TiNbCo2Pt2Al2 (Pmmm, no. 47), superlattice, 2/2 stacking; LDA (remark: doubtful: it includes the strain energy of another functional's geometry); energy of formation -0.54 eV/atom
ZrTiN (Pmn2_1, no. 31); GGA-PBE; energy of formation -1.23 eV/atom
C15 HfV2 (Fd-3m, no. 227); WC (remark: doubtful: it includes the strain energy of another functional's geometry); energy of formation 0.03 eV/atom
In2MnNi (P4/mmm); LDA (remark: doubtful: it includes the strain energy of another functional's geometry); energy of formation 0.09 eV/atom
Hf2Ti2CN (I-4m2), 1 + 1 superlattice; GGA-PBEsol; energy of formation -1.02 eV/atom
Si2TeS3 (C2, no. 5); GGA-PBE; energy of formation -0.46 eV/atom
Pd4SiGe3 (Pm); WC (remark: doubtful: it includes the strain energy of another functional's geometry); energy of formation -0.52 eV/atom
GaSe, two-dimensional crystal; LDA; energy of formation -0.52 eV/atom